Cs3BS2O (space group Pm) | MACE-MPA-0 (machine-learned potential) | bulk modulus B0 5 GPa
Hf2RhAu3 (space group P4mm), +1% uniaxial strain along [110], other dimensions held | TM | calculated band gap 0.0 eV